Calculated properties

formula	space group	functional	result
Sr4CaYCu4Ga2O14	C2	r2SCAN	ωp 2.24 eV; √⟨v_F²⟩ 4.58 ×10⁵ m/s; electrical resistivity times electron MFP 46.1 ×10⁻¹⁶ Ω m²; lowest plasma frequency ωp 0.20 eV; largest principal plasma frequency 2.75 eV; resistivity scaling figure of merit ρλ for the best axis 30.7 ×10⁻¹⁶ Ω m²
Pb2GdSbO6	C2/m	r2SCAN	net magnetization 0.70 μB/atom
Mg2Sc3CrS8	R-3m	r2SCAN	mean atoms-in-molecules (AIM) basin volume for Mg 6.5 Å^3; mean atoms-in-molecules (AIM) basin volume for Sc 10.0 Å^3; mean atoms-in-molecules (AIM) basin volume for Cr 10.1 Å^3; mean atoms-in-molecules (AIM) basin volume for S 30.0 Å^3
Y3Ag3SnSe8	R-3m	r2SCAN+rVV10	mean atoms-in-molecules (AIM) basin volume for Ag 19.4 Å^3; mean atoms-in-molecules (AIM) basin volume for Y 15.2 Å^3; mean atoms-in-molecules (AIM) basin volume for Sn 17.0 Å^3; mean atoms-in-molecules (AIM) basin volume for Se 31.6 Å^3
LaY2Au	Pnma	r2SCAN	atomic volume 30.8 A^3/atom
ScFeAl	Amm2	r2SCAN	relative change in magnetic moment per unit volumetric strain, (dM/M)/(dV/V) 1.12; inverse volume compressibility 102 GPa
Sc3Co2Si3	Cmcm	r2SCAN	atomic volume 15.6 A^3/atom
Nb9Mn4Ge	I4/mcm	r2SCAN	average net Bader charge per Nb atom 0.36 e; average net Bader charge per Mn atom -0.51 e; average net Bader charge per Ge atom -1.15 e
C12H16BrNO3	P-1	r2SCAN+rVV10	dNN(C–H) 1.08 Å; dNN(C–O) 1.21 Å; dNN(C–N) 1.40 Å; dNN(C–Br) 2.00 Å
KEu(SO4)2·H2O	P2_1/c	r2SCAN	G-modulus 16.0 GPa; Young's modulus 41.0 GPa; Poisson's ratio σ 0.28; mass per unit volume 3.49 g/cm³; inverse volume compressibility 24.8 GPa; Ranganathan–Ostoja-Starzewski anisotropy index 3.3
MgIrIn2	Cmcm	r2SCAN	worst-axis resistivity scaling figure of merit ρ0 × λ 37.7 ×10⁻¹⁶ Ω m²
LiZnRhF6	P4_2nm	r2SCAN	energy above the ground-state hull 0.0 meV atom⁻¹; E_coh per atom 3.93 eV per atom; mass per unit volume 4.78 g/cm³
YBi2SbO8	Cmmm	r2SCAN	Fermi-level density of states g(EF) in the presence of SOC 0.16 per eV per atom
Pd2ZrAl	P4/mmm	r2SCAN	Vzz at the Pd nucleus -3.42 ×10²¹ V/m²; (Vxx − Vyy)/Vzz at the Pd site 0.00; magnitude of the Pd quadrupole coupling constant 54.5 MHz; highest zero-field quadrupole resonance frequency of the Pd nuclei 16.4 MHz; Vzz at the Zr nucleus -6.64 ×10²¹ V/m²; (Vxx − Vyy)/Vzz at the Zr site 0.00
Y3Ru3InGa8	Pm-3m	r2SCAN	4d-projected local density of states at the Fermi level per eV per yttrium atom 0.34; 4d-projected local density of states at the Fermi level per eV per ruthenium atom 0.67; 5s-projected local density of states at the Fermi level per eV per indium atom 0.014; 5p-projected local density of states at the Fermi level per eV per indium atom 0.32; 4s-projected local density of states at the Fermi level per eV per gallium atom 0.042; 4p-projected local density of states at the Fermi level per eV per gallium atom 0.15
TaSb3O8	Pc	r2SCAN	K0 91 GPa